Q: What does r2SCAN give for Pd2As (P-62m)?
A: The bulk modulus is 153 GPa.

Q: What does r2SCAN give for RhSn$_4$ (I4$_1$/acd, No. 142)?
A: The elastic constant (C11) is 125 GPa, the elastic constant (C12) is 52.8 GPa, the elastic constant (C13) is 53.4 GPa, the elastic constant (C33) is 101 GPa, the elastic constant (C44) is 41.0 GPa and the elastic constant (C66) is 36.3 GPa.

Q: What does r2SCAN give for TaNi$_2$Ir (Cmcm, No. 63)?
A: The mean Bader basin volume (Ta) is 12.0 Å³, the mean Bader basin volume (Ni) is 11.2 Å³ and the mean Bader basin volume (Ir) is 17.7 Å³.

Task: estimate the r²SCAN+rVV10 result for RbInAs (C2/m, No. 12).
Answer: distance to the next valence band 0.51 eV